Q: What does HSE06 ΔSCF on r2SCAN+rVV10 geometries give for a surface In atom (bonded to 3 As, and to Cl of the adsorbate; 0.5 Å below the adsorbate-free surface's top heavy atom) beside intact adsorbed MoO2Cl2 on clean (110)-oriented In0.5Ga0.5As surface (adsorbate coverage of 0.69 per nm²) (remark: its lab check passed, but had no case like this; the alloy is an ordered stand-in; its calibration, in a metal, may not carry over)?
A: The core-level In 3d5/2 binding energy (from the vacuum level of the adsorbate-free surface, calibrated to one measured line) is 449.20 eV.

Q: What does r2SCAN ΔSCF on r2SCAN+rVV10 geometries give for a surface In atom (bonded to 5 O, and to F of the adsorbate; 1.2 Å below the adsorbate-free surface's top heavy atom; one of 4 alike) beside reacted ClF3 (split into ClF2 (on In and O) and F (on In)) on In2O3(111) (bixbyite, clean surface) (adsorbate coverage of 0.56 per nm²) (remark: its lab check passed, but had no case like this; its calibration, in a metal, may not carry over; other products may be lower)?
A: The core-level In 3d5/2 binding energy (from the vacuum level of the adsorbate-free surface, calibrated to one measured line) is 449.48 eV.